First-principles data

H3O⁺-assisted cleavage of the Ta–O bond by HF in water for the TaO(OH)2-OTaO(OH)2 cluster model of Ta2O5 (extra explicit H2O: 3, etchant: 1 mol/L, preassociated, pathway: metal binds incoming ligand first) was studied in ωB97M-V/C-PCM//B3LYP-D4 (remark: this method missed its lab check; the change with temperature is unreliable; the metal has fewer neighbors than in many solids, so may react far more easily than its film; the metal may hold too few waters; ωB97M-V's barriers on metals are below measured ones; forms with a further bridge, which can be much lower, were left out), where its log10 of the Eyring rate per bond in s⁻¹ (80 °C, 1 mol/L of preassociated etchant) equals -0.5.

Within PBE0-D3(BJ)/SMD//B3LYP-D4, the Zr-O hydrolysis step in acidic wet etching of ZrO2 (modeled by the Zr(OH)2F-OZr(OH)3 cluster) with aqueous H3O⁺ (3 extra explicit H2O, [etchant] = 1 M, hydrolysis pathway) (remark: this method missed its lab check; the change with temperature is unreliable; the metal has fewer neighbors than in many solids, so may react far more easily than its film; the metal may hold too few waters; ωB97M-V's barriers on metals are below measured ones; forms with a further bridge, which can be much lower, were left out) is found to have a log10 of the Eyring rate per bond in s⁻¹ (80 °C, 1 mol/L of etchant) of 5.1 and a log10 of the Eyring rate per bond in s⁻¹ (160 °C, 1 mol/L of etchant) of 6.3.

the Al-N hydrolysis step in acidic wet etching of AlN (modeled by the Al(OH)2(H2O)-NHAl(OH)2(H2O) cluster) with aqueous H3O⁺ (3 extra explicit H2O, [etchant] = 1 M, hydrolysis pathway) was studied in ωB97M-V/C-PCM//B3LYP-D4 (remark: this method missed its lab check; the change with temperature is unreliable; the metal has fewer neighbors than in many solids, so may react far more easily than its film; the metal may hold too few waters; ωB97M-V's barriers on metals are below measured ones; forms with a further bridge, which can be much lower, were left out), where its log10 of the Eyring rate per bond in s⁻¹ (80 °C, 1 mol/L of etchant) equals 5.2 and its log10 of the Eyring rate per bond in s⁻¹ (160 °C, 1 mol/L of etchant) equals 6.7.

the reaction of the HF2⁻ anion with SiH(OH)2–GeH3 (model compound for SiGe) that cleaves the Si–Ge linkage in water (associative attack at 1 molar etchant, with 3 more water molecules included explicitly) was studied in ωB97M-V/C-PCM//B3LYP-D4 (remark: this method missed its lab check; the change with temperature is unreliable; ωB97M-V's barriers for Ge and SiGe are far above those from measured etch rates), where its log10 of the Eyring rate per bond in s⁻¹ (80 °C, 1 mol/L of etchant) equals 3.6.

Within PBE0-D3(BJ)/SMD//B3LYP-D4, the aqueous cleavage of the Ge-O bond of Ge(OH)3-OSi(OH)3 (a cluster model of SiGe's oxide) by water (3 further explicit waters, in pure water, associative path) (remark: this method missed its lab check; the change with temperature is unreliable) is found to have a log10 of the Eyring rate per bond in s⁻¹ (80 °C, in pure water) of 4.5 and a log10 of the Eyring rate per bond in s⁻¹ (160 °C, in pure water) of 4.0.

the aqueous oxidation of the Si-Si bond of Si(SiH3)2(OH)-SiH3 (a cluster model of silicon) by HO2⁻ (4 further explicit waters, etchant at 1 mol/L, multistep oxidation) was studied in r2SCAN-D4/SMD//B3LYP-D4 (remark: this method missed its lab check; the change with temperature is unreliable), where its log10 of the Eyring rate per bond in s⁻¹ (80 °C, 1 mol/L of etchant) equals 6.9.

In–N bond cleavage in In(OH)2(H2O)-NH2 (a cluster model of InN) by HF in aqueous solution (3 added explicit waters, c(etchant) = 1 mol/L, via initial addition of the new group to the metal) was studied in PBE0-D3(BJ)/SMD//B3LYP-D4 (remark: this method missed its lab check; the change with temperature is unreliable; the metal has fewer neighbors than in many solids, so may react far more easily than its film; the metal may hold too few waters; ωB97M-V's barriers on metals are below measured ones), where its log10 of the Eyring rate per bond in s⁻¹ (80 °C, 1 mol/L of etchant) equals 5.8.

Within PBE0-D3(BJ)/SMD//B3LYP-D4, the aqueous cleavage of the Si-N bond of Si(OH)3-NHSiH3 (a cluster model of silicon nitride) by HO2⁻ (keeping its O-O bond) (associative attack at 1 molar etchant, with 3 more water molecules included explicitly) (remark: this method missed its lab check; the change with temperature is unreliable; ωB97M-V's Si-N barriers are far below those from measured etch rates) is found to have a log10 of the Eyring rate per bond in s⁻¹ (80 °C, 1 mol/L of etchant) of 4.8.

Within PBE0-D3(BJ)/SMD//B3LYP-D4, cleavage of the Zr–O bond by the oxygen atom of NH2OH in a Zr(OH)3-OZr(OH)3 cluster representing ZrO2 in water (direct mechanism with no adduct intermediate, 3 additional explicit waters, etchant concentration 1 mol/L) (remark: this method missed its lab check; the change with temperature is unreliable; the metal has fewer neighbors than in many solids, so may react far more easily than its film; the metal may hold too few waters; ωB97M-V's barriers on metals are below measured ones; forms with a further bridge, which can be much lower, were left out) is found to have a log10 of the Eyring rate per bond in s⁻¹ (80 °C, 1 mol/L of etchant) of 6.1.

Within PBE0-D3(BJ)/SMD//B3LYP-D4, the aqueous cleavage of the In-O bond of In(OH)2(H2O)-OZn(OH)(H2O)2 (a cluster model of an oxide of In, Ga, Zn or Sn, such as IGZO or ITO) by HF (3 added explicit waters, c(etchant) = 1 mol/L, via initial addition of the new group to the metal) (remark: this method missed its lab check; the change with temperature is unreliable; the metal has fewer neighbors than in many solids, so may react far more easily than its film; the metal may hold too few waters; ωB97M-V's barriers on metals are below measured ones; forms with a further bridge, which can be much lower, were left out) is found to have a log10 of the Eyring rate per bond in s⁻¹ (80 °C, 1 mol/L of etchant) of 7.8.

Si-H bond cleavage in SiH(GeH3)2-H (SiGe cluster model) by aqueous HF2⁻ (associative attack at 1 molar etchant, with 3 more water molecules included explicitly) was studied in LC-ωPBE-D3(BJ)/SMD//B3LYP-D4 (remark: this method missed its lab check; the change with temperature is unreliable), where its log10 of the Eyring rate per bond in s⁻¹ (80 °C, 1 mol/L of etchant) equals -1.2.

Within DLPNO-CCSD(T)/CBS//B3LYP-D4 plus ωB97M-V/SMD solvation, the aqueous cleavage of the Si-Si bond of Si(OH)2F-SiH3 (a cluster model of silicon) by F⁻ (3 further explicit waters, etchant at 1 mol/L, associative path) (remark: this method missed its lab check; the change with temperature is unreliable) is found to have a log10 of the Eyring rate per bond in s⁻¹ (80 °C, 1 mol/L of etchant) of 3.1.

Within PBE0-D3(BJ)/SMD//B3LYP-D4, the aqueous cleavage of the Si-C bond of SiF-CH2 at a corner of the cage Si4(CH2)6, whose other corners bear H (a cluster model of SiC) by F⁻ (associative attack at 1 molar etchant, with 3 more water molecules included explicitly) (remark: this method missed its lab check; the change with temperature is unreliable) is found to have a log10 of the Eyring rate per bond in s⁻¹ (80 °C, 1 mol/L of etchant) of -13.7.

the aqueous cleavage of the Si-O bond of SiH2(OH)-OSiH3 (a cluster model of hydrogen silsesquioxane) by H3PO4 (3 further explicit waters, etchant at 1 mol/L, associative path) was studied in LC-ωPBE-D3(BJ)/SMD//B3LYP-D4 (remark: this method missed its lab check; the change with temperature is unreliable), where its log10 of the Eyring rate per bond in s⁻¹ (80 °C, 1 mol/L of etchant) equals 1.3 and its log10 of the Eyring rate per bond in s⁻¹ (160 °C, 1 mol/L of etchant) equals 1.5.

Within LC-ωPBE-D3(BJ)/SMD//B3LYP-D4, the aqueous reaction Si(NHSiH3)2(OH)-NHSiH3 + H2PO4⁻ (Si–N scission, SiN_x cluster model) (associative attack at 1 molar etchant, with 3 more water molecules included explicitly) (remark: this method missed its lab check; the change with temperature is unreliable; ωB97M-V's Si-N barriers are far below those from measured etch rates) is found to have a log10 of the Eyring rate per bond in s⁻¹ (80 °C, 1 mol/L of etchant) of 3.7 and a log10 of the Eyring rate per bond in s⁻¹ (160 °C, 1 mol/L of etchant) of 3.5.

Within ωB97M-V/C-PCM//B3LYP-D4, Si–C bond cleavage in the SiC or SiCO cluster model Si(OH)3-C(SiH3)3 by HF2⁻ in aqueous solution (associative attack at 1 molar etchant, with 3 more water molecules included explicitly) (remark: this method missed its lab check; the change with temperature is unreliable) is found to have a log10 of the Eyring rate per bond in s⁻¹ (80 °C, 1 mol/L of etchant) of -1.1.

Si–O bond cleavage in Si(OH)F2-OSiH3 (a cluster model of SiO2) by H3PO4 in aqueous solution (associative attack at 1 molar etchant, with 3 more water molecules included explicitly) was studied in r2SCAN-D4/SMD//B3LYP-D4 (remark: this method missed its lab check; the change with temperature is unreliable), where its log10 of the Eyring rate per bond in s⁻¹ (80 °C, 1 mol/L of etchant) equals 4.7 and its log10 of the Eyring rate per bond in s⁻¹ (160 °C, 1 mol/L of etchant) equals 4.3.

Within ωB97M-V/C-PCM//B3LYP-D4, the aqueous reaction Si(NH2)3-NH2 + OH⁻ (Si–N scission, SiN_x cluster model) (associative attack at 1 molar etchant, with 3 more water molecules included explicitly) (remark: this method missed its lab check; the change with temperature is unreliable; ωB97M-V's Si-N barriers are far below those from measured etch rates) is found to have a log10 of the Eyring rate per bond in s⁻¹ (80 °C, 1 mol/L of etchant) of 0.4.

Within LC-ωPBE-D3(BJ)/SMD//B3LYP-D4, the aqueous reaction Si(NH2)3-NHSiH3 + NH2O⁻ (Si–N scission, SiN_x cluster model) (associative attack at 1 molar etchant, with 3 more water molecules included explicitly) (remark: this method missed its lab check; the change with temperature is unreliable; ωB97M-V's Si-N barriers are far below those from measured etch rates) is found to have a log10 of the Eyring rate per bond in s⁻¹ (80 °C, 1 mol/L of etchant) of 1.9.

the aqueous cleavage of the Si-H bond of SiF3-H by HF2⁻ (3 further explicit waters, etchant at 1 mol/L, associative path) was studied in r2SCAN-D4/SMD//B3LYP-D4 (remark: this method missed its lab check; the change with temperature is unreliable; rough, as its top isn't a saddle), where its log10 of the Eyring rate per bond in s⁻¹ (80 °C, 1 mol/L of etchant) equals 7.7.

the aqueous cleavage of the Si-N bond of Si(NH2)2F-NHSiH3 (a cluster model of silicon nitride) by OH⁻ (4 further explicit waters, etchant at 1 mol/L, associative path) was studied in PBE0-D3(BJ)/SMD//B3LYP-D4 (remark: this method missed its lab check; the change with temperature is unreliable; ωB97M-V's Si-N barriers are far below those from measured etch rates), where its log10 of the Eyring rate per bond in s⁻¹ (80 °C, 1 mol/L of etchant) equals 3.5.

the NH3-aided aqueous reaction of water with the SiO2 model cluster Si(OSiH3)(OH)2-OSiH3 that breaks the Si–O bond (associative attack at 1 molar etchant, with 3 more water molecules included explicitly) was studied in LC-ωPBE-D3(BJ)/SMD//B3LYP-D4 (remark: this method missed its lab check; the change with temperature is unreliable), where its log10 of the Eyring rate per bond in s⁻¹ (80 °C, 1 mol/L of etchant) equals 0.7.

Within r2SCAN-D4/SMD//B3LYP-D4, Ge–Ge bond cleavage in Ge(GeH3)(OH)2-GeH3 (Ge cluster model) by H2O, assisted by NH3, in aqueous solution (associative attack at 1 molar etchant, with 3 more water molecules included explicitly) (remark: this method missed its lab check; the change with temperature is unreliable; ωB97M-V's barriers for Ge and SiGe are far above those from measured etch rates) is found to have a log10 of the Eyring rate per bond in s⁻¹ (80 °C, 1 mol/L of etchant) of -1.3.

Within PBE0-D3(BJ)/SMD//B3LYP-D4, the aqueous cleavage of the Si-H bond of Si(GeH3)F2-H (a cluster model of SiGe) by OH⁻ (3 further explicit waters, etchant at 1 mol/L, associative path) (remark: this method missed its lab check; the change with temperature is unreliable; another path, with a much lower barrier, may be taken instead) is found to have a log10 of the Eyring rate per bond in s⁻¹ (80 °C, 1 mol/L of etchant) of 2.9.